Simulation summary

[GGA-PBEsol] ZnPbAs2 [R3m]: bulk modulus = 53 GPa
[r²SCAN] BeZn3STe3 [R3m] (remark: without LO-TO splitting): highest optical phonon frequency at Γ = 424 cm⁻¹
[MN15-L] ZrMoN2 [Pmmn], on the lattice of ZrTiN2: calculated band gap = 0.00 eV
[B3LYP] InTaO4 [F-43m]: calculated band gap = 5.94 eV
[PET-OMat-S (machine-learned potential)] In2Al2As3Sb [R3m], +2% uniaxial strain along [1-100] (remark: without LO-TO splitting): highest optical phonon frequency at Γ = 340 cm⁻¹
[r²SCAN] MgZn2AsClI2 [Pm]: calculated E_g^dir = 2.215 eV
[r²SCAN] KMgCuS2 [P2/c], +1.5% shear strain between [001] and [010]: frequency of the lowest Γ-point optical mode (negative values denote imaginary frequencies) = 14.68 cm⁻¹, average ε_∞ = 4.010, orientationally averaged refractive index in the long-wavelength limit = 2.002
[PET-OMAD-S (machine-learned potential)] MgSnTe2 [R-3m], at 1 GPa: frequency of the lowest Γ-point optical mode (negative values denote imaginary frequencies) = 50.08 cm⁻¹
[r2SCAN+SOC] SrLaSi2 [Pmc21]: N(E) within ~0.2 eV of E_F = 0.768 states/eV per atom
[MACE-MPA-0 (machine-learned potential)] Li2AgBiS4 [I-42m]: frequency of the lowest Γ-point optical mode (negative values denote imaginary frequencies) = 58.30 cm⁻¹
[GGA-PBEsol] Fe3PtCo2 [Cmmm]: Hill shear modulus = 76.24 GPa, VRH-averaged elastic modulus E = 203.1 GPa, largest atomic spin magnetic moment = 2.624 μ_B, ν_VRH = 0.332, longitudinal sound velocity v_l (polycrystalline) = 5.173 km/s, isotropic aggregate V_S = 2.593 km/s
[r2SCAN+D4] Ag2Ga2S3Te [C2]: harmonic mean of the directional hole effective masses = 0.369 m_0